DFT results

| Formula | Space group | System | Method | Remark | Result |
|---|---|---|---|---|---|
| zincblende indium monoantimonide | - | - | PBE+D4 | doubtful | highest zone-centre vibration of the computed cell 170.0 cm⁻¹ |
| trigonal As2Ga2InSb | P3m1 | - | HSE06+D3(BJ) | - | calculated band gap 0.0 eV |
| hexagonal BN (boron nitride) | P-6m2 | two-dimensional structure, 5 layers | rSCAN | - | ionization energy 6.1 eV |
| orthorhombic CoFeMn (100) | Fmm2 | 4.1 Å film | PBEsol | - | mean distance to the nearest neighbour 2.365 Å; distance between the film's outermost nuclei 2.913 Å; shortest distance between two atoms 2.328 Å |
| rhombohedral BaO6SrZr2 | R3m | - | r2SCAN | - | highest zone-centre vibration of the computed cell 826.7 cm⁻¹ |
| orthorhombic As2Ga4PSb | Pmm2 | neutral antisite Sb on the As sublattice (site 2 of 2), 32-atom cell | HSE06@PBE | - | calculated widest gap near the Fermi level 1.010 eV; calculated gap between filled and empty levels 1.010 eV |
| orthorhombic Ag2BaSe4Sn | I222 | neutral Ba-site vacancy, 32-atom cell | r2SCAN | - | mean outward shift of the defect site's first shell of neighbours 0.039 Å; largest shift of a host atom 0.289 Å |
| trigonal CdGeN2 (cadmium germanium nitride) | P3m1 | (11-20) face, 8.2 Å film | PBEsol | doubtful: the gap is so narrow that the bands may be crossed or inverted | calculated band gap 0.1 eV |
| tetragonal NZr2 | P42/mnm | C-on-N substitution, 1 in 8 | LAK | - | density of states within about 0.4 eV of the Fermi level 0.433 states/eV per atom |
| monoclinic Ag3In (100) | C2/m | 10.1 Å film | PBE | doubtful | density of states within about 0.2 eV of the Fermi level 0.298 states/eV per atom |
| tetragonal LaO8TaTi2 (100) | I-4m2 | 10.6 Å film | r2SCAN | - | calculated smallest direct gap 3.220 eV |
| rhombohedral CSi7 (11-20) | R3m | 7.3 Å film | PET-OMat-S (machine-learned potential) | - | surface energy 1.1 J/m² |
| orthorhombic HfO8Ti3 | Immm | neutral Ti-site vacancy (site 2 of 2), 36-atom cell | PBE | doubtful: the moment doesn't fit the electron count, so bands are partly filled on this k-mesh | net spin moment of the cell 3.778 μB; largest spin moment on one atom 0.754 μB |
| zircon-type yttrium vanadate (100) | - | 3.6 Å film | PBE+U | - | ionization energy 6.9 eV |
| Y3Sc2InN6 | Cm | - | LDA | - | hole mass (harmonic mean over directions) 0.572 m_e |
| In2GaAs3 | P3m1 | (11-20) surface, 8.6 Å film | PBE | - | mean distance to the nearest neighbour 2.568 Å; distance between the film's outermost nuclei 7.183 Å; shortest distance between two atoms 2.465 Å |